First-principles data

Task: estimate the HSE06 on r²SCAN+rVV10 geometries result for a freestanding (100)-oriented ZrO2 thin film 6 cation layers thick, cut from the ferroelectric orthorhombic Pca2_1 phase (top and bottom surfaces each with 2 adsorbed NH3 per 26 Å² cell, polar direction c) (remark: not checked against measurements; sensitive to the arrangement of H; the k-mesh can miss a band edge).
Answer: electron affinity from the bulk CBM, averaged over both surfaces -0.52 eV

Q: What does one-shot HSE06 on r²SCAN+rVV10 orbitals and geometries give for a free-standing (100) film of 6 cation layers cut from rutile (P42/mnm) SnO2 (2×1 cell, with 2 × (O replaced by NH) on each face per 30 Å² cell) (remark: not checked against measurements; sensitive to the arrangement of H; a one-shot gap may be too wide; the k-mesh can miss a band edge)?
A: The EEA from the bulk CB edge on the high-vacuum-level side of the film is 5.22 eV and the χ (bulk CBM, lower-E_vac side) is 4.17 eV.

Q: What does HSE06 on r²SCAN+rVV10 geometries give for the 8-cation-layer unsupported (001) slab of anatase TiO2 (space group I41/amd) (before adsorption) (remark: not checked against measurements; the k-mesh can miss a band edge)?
A: The electron affinity from the bulk CBM, averaged over both surfaces is 4.26 eV.

Task: estimate the r²SCAN+rVV10 result for a freestanding (001)-oriented Hf0.5Zr0.5O2 thin film 12 cation layers thick, cut from the ferroelectric orthorhombic Pca2_1 phase (polarization along c, alternating Hf and Zr planes, 1×2 supercell, 1 O²⁻ moved from the negative to the positive surface per 53 Å² cell) (remark: not checked against measurements; the k-mesh can miss a band edge).
Answer: χ (bulk CBM, P⁺ surface) 2.99 eV and electron affinity E_vac − EC (bulk EC, surface with negative bound polarization charge) 3.17 eV

Q: What does r²SCAN+rVV10 give for a substrate-free HfO2 film 6 cation layers thick, cut parallel to the (100) plane of the monoclinic P21/c crystal (biaxial strain ε = -3%, bare surfaces) (remark: not checked against measurements; the k-mesh can miss a band edge)?
A: The electron affinity from the bulk CBM, averaged over both surfaces is 2.96 eV.

Q: What does one-shot HSE06 on r²SCAN+rVV10 orbitals and geometries give for an unsupported (0001) slab of corundum-type α-Al2O3 (space group R-3c) containing 8 cation layers (Miller indices referred to a 4.8 × 4.8 × 13.0 Å cell, 1 NH3 adsorbed per 20 Å² surface cell on each side) (remark: not checked against measurements; sensitive to the arrangement of H; the k-mesh can miss a band edge)?
A: The electron affinity from the bulk CBM, averaged over both surfaces is -4.47 eV.

Task: estimate the one-shot HSE06 on r²SCAN+rVV10 orbitals and geometries result for a free-standing wurtzite (P6_3mc) ZnO(0001) slab with 6 cation layers (2×2 supercell, 2 NH2⁻ adsorbed on the positive surface and as many H⁺ on the negative surface per 36 Å² cell) (remark: not checked against measurements; sensitive to the arrangement of H; the k-mesh can miss a band edge).
Answer: χ (bulk CBM, P⁺ surface) 3.13 eV and electron affinity E_vac − EC (bulk EC, surface with negative bound polarization charge) 3.33 eV

Q: What does r²SCAN+rVV10 give for a free-standing wurtzite (P6_3mc) AlN(11-20) slab with 10 cation layers (NH3 coverage of 1 per 27 Å² on each side) (remark: not checked against measurements; sensitive to the arrangement of H; the k-mesh can miss a band edge)?
A: The electron affinity from the bulk CBM, averaged over both surfaces is 1.02 eV.

Task: estimate the r²SCAN+rVV10 result for a substrate-free cubic CeO2 film (Fm-3m fluorite phase, (100) orientation, 6 cation layers) (NH3 coverage of 1 per 29 Å² on each side) (remark: not checked against measurements; sensitive to the arrangement of H; the k-mesh can miss a band edge).
Answer: electron affinity from the bulk CBM, averaged over both surfaces 4.19 eV